First-principles data

## bare Ru(0001), reaction [C12H28NSi]* + Ru(EtCp)2 → EtCp* + [C12H28NSi]Ru(EtCp)* (Ru(EtCp)2 = bis(ethylcyclopentadienyl)ruthenium) at a full inhibitor layer of (dimethylamino)dimethyl(octyl)silane (bound by SiMe2(nOct)(NMe2) → SiC12H28N* + ½ H2; 1.9 per nm²), 1.57 nm² cell, gas at 10 Pa
transition-state theory on r2SCAN+rVV10 results
remark: not checked against measurements; from a constrained structure, not a true saddle; with estimated vibrations
log10 A (s⁻¹), reaction from the adsorbed state, 250 °C: 12.8
log10 of the rate constant from the adsorbed state in s⁻¹ at 250 °C: -28.9

## clean TiN (100) facet, reaction NiCp2 → Ni(C5H5)* + C5H5* (NiCp2 = bis(cyclopentadienyl)nickel) at a full inhibitor layer of aniline (bound by aniline → C6H6N* + ½ H2; 4.5 per nm²), A = 1.78 nm², P = 10 Pa
transition-state theory on r2SCAN+rVV10 results
remark: not checked against measurements; from a constrained structure, not a true saddle; its electronic state is in doubt; with estimated vibrations
log10 A (s⁻¹), reaction from the adsorbed state, 250 °C: 12.9
log10 of the rate constant from the adsorbed state in s⁻¹ at 250 °C: -63.2

## clean Cu(111), reaction Ru(tmm)(CO)3 → Ru(tmm)(CO)2* + CO* (Ru(tmm)(CO)3 = tricarbonyl(trimethylenemethane)ruthenium) at a full inhibitor layer of CF3COOH (bound by CF3COOH → C2O2F3* + ½ H2; 6.1 per nm²), less one molecule per cell,, A = 1.48 nm², P = 10 Pa
transition-state theory on r2SCAN+rVV10 results
remark: not checked against measurements; a surface atom is drawn up, over an unknown barrier; an unconfirmed saddle; the inhibitors move aside, over an unknown barrier; with estimated vibrations
log10 A (s⁻¹), reaction from the adsorbed state, 250 °C: 12.6
log10 of the rate constant from the adsorbed state in s⁻¹ at 250 °C: -8.7